Within PBE, Cu5Au4Zn3 (P321) is found to have a formation enthalpy of -0.06 eV per atom.
Within AM05, monoclinic Nb1 Si8 Ti3 (No. 8) is found to have an electronic DOS in a window of about ±0.4 eV centered on the Fermi energy of 0.352 states/eV per atom.
Within r2SCAN, a neutral As-on-Pd antisite (As(Pd)) in tetragonal As2 Ca1 Pd2 (No. 139) (pure-element reservoirs, 25-atom supercell) is found to have a ΔE_f of 2.21 eV.
Within r2SCAN, monoclinic Ag1 O1 (No. 14) is found to have a separation of the closest pair of atoms of 2.032 Å.
Within PET-OMat-S (machine-learned potential), Mo3RuSi4 (P-6m2) is found to have a Debye temperature from elastic constants of 497.6 K.
Within PBE, a neutral B-on-C antisite (B(C)) in hexagonal B1 C1 Li1 (No. 194) (calculated in a cell of 54 atoms) (remark: doubtful: the moment doesn't fit the electron count, so bands are partly filled on this k-mesh) is found to have a cell spin magnetic moment of 0.554 Bohr magnetons and a largest atomic spin magnetic moment of 0.080 Bohr magnetons.
Within HSEsol, W4S7Se (P3m1) is found to have a calculated max. energy gap near E_F of 1.252 eV and a calculated energy gap between occupied and unoccupied states of 1.252 eV.
Within PBEsol, the trigonal C1 K2 Sn2 Te1 (11-20) surface (No. 156) (5.7 Å thin film) is found to have an electronic DOS in a window of about ±0.2 eV centered on the Fermi energy of 0.245 states/eV per atom.
Within r2SCAN, a P dopant on a S site (P(S)) in tetragonal Pb3 S2 Se1 (No. 139) (1/10 substitution) is found to have a unit-cell parameter a of 4.270 Å, a c-axis lattice parameter of 18.05 Å, a mean distance between the dopant and its 6 nearest neighbours of 2.921 Å and a volumetric strain based on volume per atom of -0.750 %.
Within r2SCAN, a neutral Al monovacancy (V(Al)) (next to 2 Cu and 5 Pt) in rhombohedral Al4 Cu1 Pt3 (No. 146) (calculated in a cell of 32 atoms) (remark: doubtful) is found to have an electronic DOS in a window of about ±0.4 eV centered on the Fermi energy of 0.154 states/eV per atom.
La8O4SeS7 (Pm) was studied in SevenNet-l3i5 (machine-learned potential), where its shear modulus (VRH average) equals 25.11 GPa, its Young's modulus E in the Hill approximation equals 65.52 GPa, its highest Γ-point phonon frequency of the simulation cell equals 424.5 cm⁻¹, its excess enthalpy over a mechanical mixture of Pnma La2OS2 and Pnma La2OSe2 equals -1.757 meV atom⁻¹, its VRH Poisson's ratio equals 0.305 and its v_L (polycrystal) equals 4.125 km/s.
Within PBE, cubic Ag4 Br3 Cl1 (No. 221) is found to have an ε_∞ (isotropic average) of 5.632, a directionally averaged long-wavelength refractive index of 2.373 and a signed birefringence (n_ε − n_ω) of 0.000.